Ge2SbO6 [P-31m] was studied in r2SCAN+rVV10, where its ρ equals 6.29 g/cm³, its energy above the convex hull of competing phases equals 125 meV atom⁻¹, its cohesive energy of the solid equals 4.74 eV/atom and its total DOS at the Fermi energy equals 0.19 per eV per atom.

A (10-10)-oriented surface of Ba3Y4O9 [P6_322] was studied in r²SCAN, where its surface formation energy equals 1.09 J m⁻².

A (10-10)-oriented surface of CsHg3Cd3GeAs3Se12 [R3] was studied in r2SCAN+rVV10 (remark: may be polar), where its surface formation energy equals 0.52 J m⁻².

A (021)-oriented surface of Cd5P2I4 [Cm] was studied in r2SCAN+rVV10, where its surface formation energy equals 0.33 J m⁻².

Within r²SCAN, LiZn2InTe4 [Cmcm] is found to have a magnetization M of 0.00 μ_B/atom.

Within r2SCAN+rVV10, Ba4BiGaSb2O12 [P4/m] is found to have an atomic volume of 14.4 Å³/atom.

Within r2SCAN+rVV10, Li2Sr2Ca2Ge2Te4Se3 [R-3m] is found to have an atomic volume of 27.5 Å³/atom.

The (221) surface of SbBr4 [P-43m] was studied in r2SCAN+rVV10, where its surface formation energy equals 0.10 J m⁻².

Within r²SCAN, Ti6Sb2O [P-3m1] is found to have an atomic volume of 15.9 Å³/atom.

Mo3AlGe3Si2 [P1] was studied in r²SCAN, where its magnetization M equals 0.00 μ_B/atom.

CuBe2BSe4 [I-42m] (temperature: 300) was studied in Boltzmann equation in the hybrid HSE06, where its average lattice thermal conductivity at room temperature (HSE06) equals 18.4 W m-1 K-1, its lattice thermal conductivity along the least conductive direction at room temperature (BTE, HSE06) equals 18.22 W m-1 K-1, its κ_ph anisotropy ratio (max/min, 300 K, HSE06-BTE) equals 1.03, its average fractional linewidth Γ/ω at room temperature from the HSE06 phonon BTE equals 0.62 % and its relative coherence contribution to the lattice thermal conductivity at room temperature (BTE, HSE06) equals 0.61 %.

Within r²SCAN, a (100)-oriented surface of MgAl3GeN5 [P2_1] is found to have a surface formation energy of 2.15 J m⁻².

Within r²SCAN, Ti9B2N8 [R-3m] is found to have a width of the photon-energy range with indefinite permittivity of 0.00 eV, a CIE 1976 a,b chroma of 24, a lightness in CIE L*a*b* colour space of 76, an a* of 7, a CIELAB b* of 23 and a smallest eigenvalue of the plasma frequency tensor of 4.82 eV.

Within HSE, Cu3WO6 [Pa-3] is found to have a formation energy of -1.27 eV/atom.

Within r2SCAN+rVV10, a (021)-oriented surface of TlNbI3Br2Cl [P1] is found to have a surface formation energy of 0.17 J m⁻².

Tl2La2Ag4ThTe8 [C2/m] was studied in r²SCAN, where its formation energy equals -0.95 eV/atom.